Simulation summary

| formula | case | functional | remark | minimum segregation energy over all sites, relative to the most stable bulk Mo site (negative if bound) [eV] |
|---|---|---|---|---|
| Cu at the Σ5 (210)[001] symmetric tilt grain boundary in bcc Mo | 1.13 solute atoms per nm² | r2SCAN | this method missed its lab check | -1.05 |